Computed values

| Formula | Case | Method | Remark | Breaking N–N bond length in the transition state [angstrom] | Magnitude of the TS imaginary frequency with the slab atoms held fixed [1/cm] | Bader charge on the adsorbate in the transition state (net) [e] | ΔE$_{ZPE}$‡ for the forward reaction [eV] |
|---|---|---|---|---|---|---|---|
| N2H4* → 2 NH2* on F-precovered Ir(211) (12.8 F/nm²) | simulation cell of 1.09 nm² in the surface plane | rev-vdW-DF2 | the layer rearranges into a higher form than its reference, and a lower one may exist | 3.08 | 133 | 0.08 | -0.17 |